DFT results

DFT (r2SCAN) gives the (211) surface of SrMg₄Ag [Pmma] a work function φ of 3.42 eV.
DFT (r2SCAN) predicts that TlSr2La2Ni2O9 [Fmm2] has a largest site-resolved magnetic moment of 1.25 Bohr magnetons, a μ0M of 0.00 T, an abs((N_↑ − N_↓)/(N_↑ + N_↓)) at EF of 0.00 % and a magnetic energy difference ΔE = E_other − EFM (lowest-energy other order) of -7 meV per magnetic atom.
derived from HSE06, and from the study of self-trapping (r2SCAN, with the carrier's self-interaction removed), with any spin-orbit correction predicts that zircon-type HfSiO₄ has a calculated band gap (including any spin-orbit correction) minus the self-trapped hole level depth of 5.89 eV.
DFT (r2SCAN) predicts that Y₃SnTe₂ [C2/c] has a V/N of 29.9 Å³/atom.